ωB97X-D3(BJ) gives the gas-phase protolysis Ru(CH2CHCH2)2(cod) + CH3OH → Ru(CH2CHCH2)(CH3O)(cod) + CH3CHCH2 (cod: 1,5-cyclooctadiene) a Ru-O distance (new bond, first product) of 2.05 Å, a Mayer bond order of the new Ru-O bond in the first product of 0.66, a charge on Ru in the first product from Hirshfeld population analysis of 0.43 e, a distance between the newly bonded H and C atoms in the second product of 1.10 Å and a Mayer bond order of the new H-C bond in the second product of 0.96.
r²SCAN on r²SCAN+rVV10 geometries gives the reaction Ti-O + NH3 → Ti-NH2 + H-O of one molecule with one Ti-O bond in SrTiO3 glass (at one 1.83 Å bond picked as typical, with the attacked Ti bonded to 5 O, and the leaving O to 2 Ti and 2 Sr at angles of 90°, 94° and 129° to the bond) (remark: not checked against measurements; a learned potential made the glass; other bonds change too; the search is unsure in glasses with a metal) a pre-reactive complex energy relative to the separated reactants (free molecule and empty glass) of 0.93 eV.
rev-vdW-DF2 predicts that the band of the torsion of OH bonded to Hf (one mode per cell) at the reacting site after the step Hf-O-H* + SiMe3(NMe2) → Hf-O-SiMe3* + HNMe2 (earlier: HfCl4 binds at O-H and loses Cl as HCl, then H2O replaces the grafted group's Cl with OH, releasing HCl (three times)) on α-cristobalite SiO2(101) surface with 4.9 single silanol groups per nm² (1.6 nm² cell) (remark: not checked against measurements; another conformer than in r2SCAN+rVV10; the product may have lower forms; less sure, as it couples to atoms that were held) has an infrared band strength per cell for out-of-plane polarisation of 15 km/mol.
a collision-limit estimate on CCSD(T)//PBE0-D3(BJ) predicts that the gas-phase reaction Cu(OiPr) → Cu + OiPr (remark: not checked against measurements; the program warned about an electronic state) has an upper-limit estimate of log10(k∞ / s⁻¹) at T = 200 °C of -14.3, an upper-limit estimate of log10(k∞ / s⁻¹) at T = 300 °C of -8.9 and an upper-limit estimate of log10(k∞ / s⁻¹) at T = 400 °C of -5.1.
r²SCAN with half a core hole predicts that an O atom (of a hydroxyl; neighbours In at 2.19 Å (which has 5 O), In at 2.31 Å (6 O), In at 2.47 Å (5 O); H at 0.974 Å; 0.97 Å from the defect) at interstitial H (charge +1; as a hydroxyl; nearest metals In at 2.6 Å, In at 2.7 Å, In at 3.1 Å, In at 3.3 Å and In at 3.4 Å) in amorphous In2O3 (1 eV broadening, energy scale calibrated to ZnO's measured peak) (remark: not checked against measurements; a learned potential made the glass; includes a lasting rearrangement of the glass) has a X-ray absorption cross-section σ at O K-edge peak 1 of 4 of 0.77 Mb, a X-ray absorption cross-section σ at the 2nd of 4 O K-edge peaks of 0.78 Mb, an O K-edge XANES peak cross-section (peak 3 of 4) of 1.29 Mb and an O K-edge absorption cross section at the 4th of 4 peaks of 0.48 Mb.
PW6B95-D3(BJ)//ωB97X-D3(BJ) gives the insertion reaction SiH(CH3)3 + GeH2 → CH3GeH2SiH(CH3)CH3 in the gas phase (remark: the same calculation in ωB97M-V missed its lab check on activation energies) a Δ‡H at 298 K (singlet PES, referenced to separated reactants) of 60.0 kJ/mol.
G0W0@ωB97X-D3(BJ)//ωB97X-D3(BJ) gives gaseous [LiH]2 (name: lithium hydride dimer) a BE of occupied level 1 (levels counted from the highest, degeneracies grouped) of 8.4 eV.
PBEsol + transition-state theory with r²SCAN vibrations gives the vacancy left by removing one Si atom from the Si-terminated (101) surface of ThSi2-type LaSi2 (ideal cut) (remark: the same calculation in r2SCAN missed its lab check on pure metals' adatoms; its lowest form is 2 × Si vacancy plus Si adatom; a lower path may exist; a lower form of the defect may exist; may not be converged with the cell's size; another, rearranged cut of this plane is lower; this ideal face wouldn't be stable in equilibrium) a log₁₀(D⊥ / cm² s⁻¹) of the defect at 300 °C, perpendicular to [010] of -22.4.